Calculated properties

MgZn2S3 (Cmc2_1) by r2SCAN+rVV10 => bulk modulus K 73 GPa
CaMgS2 (R-3m) by r2SCAN+rVV10 => bulk modulus K 71 GPa
Sc5ZrCo4 (P4/mmm) by r²SCAN => bulk modulus K 89 GPa
TaW2C2 (R-3m) by r²SCAN => bulk modulus K 337 GPa
CaV3O8 (P-1) by r2SCAN+U => bulk modulus K 79 GPa
Pd5CuP (P4/mmm) by r²SCAN => bulk modulus K 177 GPa
BaHgS2 (Pmc2_1) by r2SCAN+rVV10 => bulk modulus K 42 GPa
NbSe3 (niobium triselenide) (P2_1/m) by r2SCAN+rVV10 => bulk modulus K 45 GPa